formula & symmetry & functional & lowest zone-centre optic mode frequency (negative when imaginary) [cm^-1] \\
\hline
HfSi5Ge6 & C2, no. 5 & SevenNet-l3i5 (machine-learned potential) & 43.16 \\
TiSi5N8 & F-43m, no. 216 & PET-OMAD-S (machine-learned potential) & 274.8 \\
SnCdSSe & R3m, no. 160 & PET-OMAD-S (machine-learned potential) & 74.34 \\
LiBSe2 & P3m1, no. 156 & MACE-MPA-0 (machine-learned potential) & 76.58 \\